{"formula": "MgZn2Se3", "sg": "I-4m2", "xc": "HSE06 hybrid DFT", "cell length a [Å]": 4.085, "c lattice constant [Å]": 17.41, "ρ_calc [g/cm^3]": 4.481, "mean nearest-neighbour (NN) spacing [Å]": 2.492, "minimum distance between any two atoms [Å]": 2.478}
{"formula": "MoO2Cl2", "case": "F substituting for O (site 2 of 2) in a sheet, 1 in 8", "xc": "HSE06 hybrid DFT", "cell length a [Å]": 3.881, "unit-cell edge length b [Å]": 8.053, "thickness between the outermost atoms [Å]": 4.463, "⟨dNN⟩ at the dopant site [Å]": 2.066, "areal strain based on area per atom [%]": 0.904}